DFT results

monoclinic HfO2, phosphorus-for-hafnium substitution, 1E20 defects/cm3 of charge +1, P relaxes away from the ideal site, phonon scattering by carriers not included / r2SCAN + T-matrix and Boltzmann transport (remark: this method missed its lab check on dopants that give free carriers; the defect's scattering is probably a little low; the host's anharmonic force constants fit less well than usual) / mean phonon-defect scattering rate (1.5 THz): 23 ns⁻¹ / mean phonon-defect scattering rate (2 THz): 95 ns⁻¹ / mean phonon-defect scattering rate (3 THz): 110 ns⁻¹ / mean phonon-defect scattering rate (4 THz): 120 ns⁻¹ / mean phonon-defect scattering rate (6 THz): 140 ns⁻¹ / mean phonon-defect scattering rate (8 THz): 180 ns⁻¹
monoclinic Ga2O3, platinum-for-gallium substitution, octahedral Ga position, defect charge +1, N_defect = 1 x 10^20 cm^-3, carrier scattering of phonons omitted / PBEsol (partly with r2SCAN force constants) + T-matrix and Boltzmann transport (remark: the same calculation in r2SCAN missed its lab check on dopants that give free carriers; the defect's scattering is probably a little low) / mean phonon-defect scattering rate (1.5 THz): 2.5 ns⁻¹ / mean phonon-defect scattering rate (2 THz): 9.1 ns⁻¹ / mean phonon-defect scattering rate (3 THz): 26 ns⁻¹ / mean phonon-defect scattering rate (4 THz): 36 ns⁻¹ / mean phonon-defect scattering rate (6 THz): 44 ns⁻¹
diamond (C), substitutional selenium impurity, 1E20 defects/cc, defect charge +2, free-carrier scattering off / HSE06 (partly with r2SCAN force constants) + T-matrix and Boltzmann transport (remark: the same calculation in r2SCAN missed its lab check on dopants that give free carriers; from a small supercell, whose images affect the defect strongly) / mean phonon-defect scattering rate (4 THz): 1.9 ns⁻¹ / mean phonon-defect scattering rate (6 THz): 19 ns⁻¹ / mean phonon-defect scattering rate (8 THz): 280 ns⁻¹ / mean phonon-defect scattering rate (12 THz): 150 ns⁻¹ / mean phonon-defect scattering rate (16 THz): 84 ns⁻¹ / mean phonon-defect scattering rate (24 THz): 90 ns⁻¹
4H-SiC, boron-for-carbon substitution, 4H polytype, quasicubic carbon site, -1 charge state, defect density 1 × 10²⁰ cm⁻³, without phonon-electron scattering / r2SCAN + T-matrix and Boltzmann transport (remark: this method missed its lab check on dopants that give free carriers; the defect's scattering is probably a little low; the change in the bonds probably reaches beyond the atoms calculated) / mean phonon-defect scattering rate (2 THz): 0.011 ns⁻¹ / mean phonon-defect scattering rate (3 THz): 0.052 ns⁻¹ / mean phonon-defect scattering rate (4 THz): 0.17 ns⁻¹ / mean phonon-defect scattering rate (6 THz): 0.97 ns⁻¹ / mean phonon-defect scattering rate (8 THz): 6.8 ns⁻¹ / mean phonon-defect scattering rate (12 THz): 17 ns⁻¹
cubic InP [F-43m], cadmium-for-indium substitution, 1E20 defects/cc, defect charge -1, free-carrier scattering off / HSE06 (partly with r2SCAN force constants) + T-matrix and Boltzmann transport (remark: the same calculation in r2SCAN missed its lab check on dopants that give free carriers; the defect's scattering is probably a little low) / mean phonon-defect scattering rate (0.5 THz): 0.0066 ns⁻¹ / mean phonon-defect scattering rate (1 THz): 0.16 ns⁻¹ / mean phonon-defect scattering rate (1.5 THz): 2.9 ns⁻¹ / mean phonon-defect scattering rate (2 THz): 25 ns⁻¹ / mean phonon-defect scattering rate (3 THz): 24 ns⁻¹
zinc blende InAs, nitrogen-for-arsenic substitution, N_defect = 1E+20 cm-3, zero defect charge / r2SCAN + T-matrix and Boltzmann transport (remark: this method missed its lab check; the host's gap nearly or wholly closes in this functional) / mean phonon-defect scattering rate (0.5 THz): 0.032 ns⁻¹ / mean phonon-defect scattering rate (1 THz): 1.4 ns⁻¹ / mean phonon-defect scattering rate (1.5 THz): 22 ns⁻¹ / mean phonon-defect scattering rate (2 THz): 73 ns⁻¹
c-BN, titanium-for-boron substitution, 1E20 defects/cc, defect charge +1, free-carrier scattering off / r2SCAN + T-matrix and Boltzmann transport (remark: this method missed its lab check on dopants that give free carriers; the defect's scattering is probably a little low) / mean phonon-defect scattering rate (3 THz): 1.1 ns⁻¹ / mean phonon-defect scattering rate (4 THz): 5.3 ns⁻¹ / mean phonon-defect scattering rate (6 THz): 270 ns⁻¹ / mean phonon-defect scattering rate (8 THz): 250 ns⁻¹ / mean phonon-defect scattering rate (12 THz): 110 ns⁻¹ / mean phonon-defect scattering rate (16 THz): 120 ns⁻¹
diamond-cubic Ge [Fd-3m], substitutional molybdenum impurity, charge state 0, 2 unpaired spins, defect concentration 1e20 cm⁻³ / PBEsol (partly with r2SCAN force constants) + T-matrix and Boltzmann transport (remark: the same calculation in r2SCAN missed its lab check; leaves out scattering by the defect's spin or reorientation; from a small supercell, whose images affect the defect strongly; the host's gap nearly or wholly closes in this functional) / mean phonon-defect scattering rate (0.5 THz): 0.096 ns⁻¹ / mean phonon-defect scattering rate (1 THz): 2.0 ns⁻¹ / mean phonon-defect scattering rate (1.5 THz): 45 ns⁻¹ / mean phonon-defect scattering rate (2 THz): 100 ns⁻¹ / mean phonon-defect scattering rate (3 THz): 67 ns⁻¹ / mean phonon-defect scattering rate (4 THz): 6.5 ns⁻¹